[rev-vdW-DF2] TiAl2 (Cmmm, No. 65), substitutional Ru impurity at the Al site (site 1 of 3), 1 in 24 (remark: doubtful: it includes the strain energy of another functional's geometry): substitutional energy = -0.08 eV